Computed values

Crystal; System; Theory; Remark; Binding energy (positive if bound) relative to interstitial H 7.3 Å into the bixbyite In2O3 (Fermi level at the VBM of bixbyite In2O3) [eV]; Binding energy (positive if bound) relative to interstitial H 7.3 Å into the bixbyite In2O3 (Fermi level at mid-gap of bixbyite In2O3) [eV]; Binding energy (positive if bound) relative to interstitial H 7.3 Å into the bixbyite In2O3 (Fermi level at the CBM of bixbyite In2O3) [eV]
Al on In's site with added H near the interface of amorphous Al2O3 on bixbyite In2O3(001); 1.1 Å into the bixbyite In2O3 from interface 1; DFT-r2SCAN; "one site in one model; not checked against measurements"; 0.76; 0.96; 0.96